Calculated properties

At the HSE06 on r²SCAN geometries level, an O atom (bonded to 1 In and 2 Ga; to 1 In and 3 Ga without the defect; 2.90 Å from the defect) at an O vacancy (charge +2; the missing O was bonded to 2 In and 1 Ga; nearest metals In at 2.1 Å, In at 2.4 Å, Ga at 2.8 Å, Ga at 3.1 Å and Zn at 3.3 Å) in amorphous In-Ga-Zn oxide (In:Ga:Zn = 2:3:1) (remark: such values missed their lab check; a learned potential made the glass; includes a lasting rearrangement of the glass) shows a C_Q(¹⁷O) of -3.40 MHz. According to LAK on r²SCAN geometries, an O atom (bonded to 1 In and 2 Ga; 2.36 Å from the defect) at an O vacancy (charge 0; the missing O was bonded to 2 Ga and 1 Zn; nearest metals Ga at 1.5 Å, Ga at 1.6 Å, Zn at 2.7 Å, Ga at 3.0 Å and Ga at 3.5 Å) in amorphous indium gallium zinc oxide with an atomic ratio of In:Ga:Zn = 1:4:1 (remark: such values missed their lab check; a learned potential made the glass) has a C_Q(¹⁷O) of 5.11 MHz. At the HSE06 on r²SCAN geometries level, an O atom (bonded to 2 In and 1 Ga; to 3 In without the defect; 3.83 Å from the defect) at interstitial H (charge +1; as a hydroxyl; nearest metals Ga at 2.6 Å, In at 2.6 Å, In at 2.8 Å, In at 3.0 Å and In at 3.3 Å) in amorphous indium gallium zinc oxide with an atomic ratio of In:Ga:Zn = 4:1:1 (remark: such values missed their lab check; a learned potential made the glass; the structure isn't a minimum in HSE06; includes a lasting rearrangement of the glass) shows a C_Q(¹⁷O) of 4.95 MHz. At the HSE06 on r²SCAN geometries level, an O atom (bonded to 1 In and 3 Zn at 1.97 to 2.22 Å) in amorphous In-Zn-O with In:Zn = 2:1 (quenched sample no. 4, free of defects) (remark: such values missed their lab check; a learned potential made the glass; the sign means little, as η is near 1) shows a C_Q(¹⁷O) of -1.99 MHz.